Calculated properties

| Compound | Symmetry | System | Functional | Remark | Result |
|---|---|---|---|---|---|
| B$_2$Nb | P6/mmm, hexagonal | Ru substituting for B (RuB) | PBEsol on r2SCAN geometries | not checked against measurements | solution energy of Ru relative to bulk Ru and bulk B 2.95 eV |
| IrSi | Pnma, orthorhombic | interstitial H ($\mathrm{H_{i}}$), most stable site, H taken from H2 gas | RPBE on rescaled r2SCAN geometries | not checked against measurements | solution energy E$_{sol}$ excluding zero-point energy 0.72 eV; solution energy including r2SCAN zero-point energy 0.73 eV |
| Al$_3$Sc | Pm$\bar{3}$m, cubic | Hf substituting for Al (HfAl) | PBEsol on r2SCAN geometries | not checked against measurements | solution energy of Hf relative to bulk Hf and bulk Al 1.19 eV |
| TiSi2 | Fddd | Ru on Ti's site, rich limits set by the pure elements or spontaneous vacancies, ignoring other compounds | PBEsol on r2SCAN geometries | not checked against measurements | dissolution energy of Ru from bulk Ru (Ti-rich) 0.40 eV; dissolution energy of Ru from bulk Ru (Si-rich) -1.61 eV |
| CW$_2$ | P$\bar{3}$1m, trigonal | Cu substituting for C (CuC), the lowest of the inequivalent sites | PBEsol on r2SCAN geometries | not checked against measurements | E$_{sol}$(Cu), μ_Cu = E$_{bulk}$(Cu), μ$_C$ = E(diamond) 3.62 eV |
| Ti | P6$_3$/mmc, hexagonal | substitutional Mo dopant (MoTi) | PBEsol on r2SCAN geometries | not checked against measurements | impurity formation energy of Mo with μ_Mo = E$_{bulk}$(Mo) 0.54 eV |
| Al$_2$Au | Fm$\bar{3}$m, cubic | C bound to the Al vacancy, C next to 4 Al and 1 Au, host Au displaced off the lattice sites, including the vacancy's formation, C taken from diamond, removed Al referred to the pure element | PBEsol on rescaled r2SCAN geometries | not checked against measurements | solution energy E$_{sol}$ excluding zero-point energy 3.79 eV |
| Al$_2$Pt | Fm$\bar{3}$m, cubic | F bound to the Pt vacancy, F next to 2 Al, including the vacancy's formation, F taken from F2 gas, removed Pt referred to the pure element | r2SCAN+rVV10 on rescaled r2SCAN geometries | not checked against measurements | solution energy E$_{sol}$ excluding zero-point energy -0.37 eV; solution energy including r2SCAN zero-point energy -0.36 eV |
| CMo$_2$ | Pbcn, orthorhombic | Al substituting for C (AlC), rich limits set by the pure elements or spontaneous vacancies, ignoring other compounds | PBEsol on r2SCAN geometries | not checked against measurements | dissolution energy of Al from bulk Al (Mo-rich) 4.54 eV; dissolution energy of Al from bulk Al (C-rich) 5.15 eV |
| amorphous hydrogenated carbon (a-C:H) containing 36 at.% hydrogen (C$_{96}$H$_{54}$ model) | - | one NH3 molecule, at one cell's lowest site, centred 2.57 Å from the nearest atom of the undisturbed glass, closest contact H to H 2.25 Å | PBE0-D3(BJ) on r2SCAN+rVV10 geometries | not checked against measurements; the glass is a bond-switching model; for the intact gas, which may also react with the glass | binding energy of the dissolved species in the host (free gas as zero, negative if bound) -0.46 eV |
| interstitially incorporated Zn in amorphous Ti$_{37}$Al$_{27}$C$_{36}$ | - | relaxed from the largest voids, mean over sites | RPBE on r2SCAN geometries | not checked against measurements; a learned potential made the glass; the glass settled further at some sites | solution energy with bulk zinc as the reference state 0.50 eV |
| NiSi | Pnma, orthorhombic | N bound to the Si vacancy, N next to 2 Si and 2 Ni, one Ni atom moved from its own site to a site of Si, including the vacancy's formation, N taken from N2 gas, removed Si referred to the pure element | RPBE on rescaled r2SCAN geometries | not checked against measurements | solution energy E$_{sol}$ excluding zero-point energy 3.12 eV; solution energy including r2SCAN zero-point energy 3.16 eV |
| Re | P6$_3$/mmc, hexagonal | substitutional W dopant (WRe) | RPBE on r2SCAN geometries | not checked against measurements | impurity formation energy of W with μ_W = E$_{bulk}$(W) 0.51 eV |
| interstitially incorporated Rh in amorphous HfSiO$_4$ | - | charge +2, Fermi level at mid-gap, mean over cells' lowest sites | r2SCAN+rVV10 on r2SCAN geometries | not checked against measurements; a learned potential made the glass | solution energy with bulk rhodium as the reference state 2.76 eV; formation energy with μ_Rh set to the energy of an isolated Rh atom -3.02 eV |
| interstitial Cu in borosilicate glass at 4 B : 15 Si | - | charge +1, Fermi level at mid-gap, mean over cells' lowest sites | r2SCAN+rVV10 on r2SCAN geometries | not checked against measurements; the glass is a bond-switching model | solution energy with bulk copper as the reference state 2.04 eV; formation energy with μ_Cu set to the energy of an isolated Cu atom -2.10 eV |
| MoSi$_2$ | I4/mmm, tetragonal | W substituting for Mo (WMo), rich limits set by the pure elements or spontaneous vacancies, ignoring other compounds | RPBE on r2SCAN geometries | not checked against measurements; may not be converged with the cell's size | dissolution energy of W from bulk W (Mo-rich) 0.46 eV; dissolution energy of W from bulk W (Si-rich) -0.92 eV |
| Ti2N | P42/mnm | Ta on Ti's site, rich limits set by the pure elements or spontaneous vacancies, ignoring other compounds | r²SCAN | not checked against measurements | dissolution energy of Ta from bulk Ta (Ti-rich) 0.70 eV; dissolution energy of Ta from bulk Ta (N-rich) -1.50 eV |
| Al$_3$Ni$_2$ | P$\bar{3}$m1, trigonal | O bound to the Al vacancy, the lowest of the inequivalent Al sites, O next to 3 Al, one Ni atom moved from its own site to a site of Al, including the vacancy's formation, O taken from O2 gas, removed Al referred to the pure element | r²SCAN | not checked against measurements | solution energy E$_{sol}$ excluding zero-point energy -0.13 eV; ZPE-corrected solution energy -0.11 eV |
| hydrogenated amorphous silicon carbide (SiC:H) with 42% H (modelled as Si40C44H60) | - | one triplet O2 molecule, at one cell's lowest site, centred 2.92 Å from the nearest atom of the undisturbed glass, closest contact O to H 2.63 Å | PBE0-D3(BJ) on r2SCAN+rVV10 geometries | not checked against measurements; the glass is a bond-switching model; the search can miss sites where the gas takes an electron or reacts | binding energy of the dissolved species in the host (free gas as zero, negative if bound) -0.25 eV |
| AlRh | Pm$\bar{3}$m, cubic | F bound to the Al vacancy, F next to 8 Rh and 6 Al, including the vacancy's formation, F taken from F2 gas, removed Al referred to the pure element | r2SCAN+rVV10 on rescaled r2SCAN geometries | not checked against measurements | solution energy E$_{sol}$ excluding zero-point energy 1.36 eV; solution energy including r2SCAN zero-point energy 1.36 eV |
| Mo | Im$\bar{3}$m, cubic | one phosphorus atom captured by a single vacancy, P next to 14 Mo, including the vacancy's formation, P taken from P2 gas | PBEsol on rescaled r2SCAN geometries | not checked against measurements | solution energy E$_{sol}$ excluding zero-point energy -1.47 eV; solution energy including r2SCAN zero-point energy -1.47 eV |
| NW | Pm$\bar{3}$m, cubic | Si substituting for N (SiN), rich limits set by the pure elements or spontaneous vacancies, ignoring other compounds | PBEsol on r2SCAN geometries | not checked against measurements | dissolution energy of Si from bulk Si (W-rich) 1.47 eV; dissolution energy of Si from bulk Si (N-rich) 2.57 eV |
| Al$_2$O$_3$ in the amorphous state | - | one H2O molecule, at one cell's lowest site, centred 1.59 Å from the nearest atom of the undisturbed glass, closest contact H to O 1.64 Å | r2SCAN on r2SCAN+rVV10 geometries | not checked against measurements; a learned potential made the glass; bonds of the glass change; for the intact gas, which may also react with the glass | binding energy of the dissolved species in the host (free gas as zero, negative if bound) -0.96 eV |
| Rh | Fm$\bar{3}$m, cubic | one iodine atom captured by a single vacancy, I next to 12 Rh, including the vacancy's formation, I taken from I2 gas | r2SCAN+rVV10 on rescaled r2SCAN geometries | not checked against measurements | solution energy E$_{sol}$ excluding zero-point energy 2.25 eV; solution energy including r2SCAN zero-point energy 2.27 eV |
| Si$_{32}$P$_4$O$_{74}$ model of phosphosilicate glass with one phosphorus atom per eight silicon atoms | - | one Cl2 molecule, at one cell's lowest site, centred 3.14 Å from the nearest atom of the undisturbed glass, closest contact Cl to O 2.94 Å | r2SCAN+rVV10 | not checked against measurements; the glass is a bond-switching model | binding energy of the dissolved species in the host (free gas as zero, negative if bound) -0.50 eV; zero-point correction to the dissolution energy 0.02 eV |
| interstitially incorporated In in amorphous Si$_2$N$_2$O | - | charge +1, Fermi level at mid-gap, mean over cells' lowest sites | DD-PBE0 on r2SCAN geometries | not checked against measurements; a learned potential made the glass | formation energy with μ_In set to the energy of an isolated In atom -1.07 eV |
| Si$_2$W | I4/mmm, tetragonal | Ru substituting for W (RuW), rich limits set by the pure elements or spontaneous vacancies, ignoring other compounds | r²SCAN | not checked against measurements; may not be converged with the cell's size | dissolution energy of Ru from bulk Ru (W-rich) 0.38 eV; dissolution energy of Ru from bulk Ru (Si-rich) -0.56 eV |
| Ti5Si3 | P63/mcm | interstitial Cu | RPBE on r2SCAN geometries | not checked against measurements | impurity formation energy of Cu with μ_Cu = E$_{bulk}$(Cu) 1.31 eV |
| non-crystalline sp² BN | - | one Ar atom, at one cell's lowest site, centred 3.05 Å from the nearest atom of the undisturbed glass, closest contact Ar to B 3.09 Å | r2SCAN+rVV10 | not checked against measurements; the glass is a bond-switching model | binding energy of the dissolved species in the host (free gas as zero, negative if bound) -0.28 eV; zero-point correction to the dissolution energy 0.01 eV |
| Ru | P6$_3$/mmc, hexagonal | substitutional Ni dopant (NiRu) | RPBE on r2SCAN geometries | not checked against measurements | impurity formation energy of Ni with μ_Ni = E$_{bulk}$(Ni) 0.38 eV |
| a-SiN:H with 20 at.% H (Si$_{44}$N$_{62}$H$_{26}$ model) | - | one NO molecule, at one cell's lowest site, centred 2.97 Å from the nearest atom of the undisturbed glass, closest contact N to H 2.44 Å | rev-vdW-DF2 on r2SCAN+rVV10 geometries | not checked against measurements; the glass is a bond-switching model; the search can miss sites where the gas takes an electron or reacts; a lower site may be missing | binding energy of the dissolved species in the host (free gas as zero, negative if bound) -0.44 eV |
| CoSi$_2$ | Fm$\bar{3}$m, cubic | Sn substituting for Co (SnCo), rich limits set by the pure elements or spontaneous vacancies, ignoring other compounds | optB86b-vdW on r2SCAN geometries | not checked against measurements | dissolution energy of Sn from bulk Sn (Co-rich) 3.99 eV; dissolution energy of Sn from bulk Sn (Si-rich) 2.65 eV |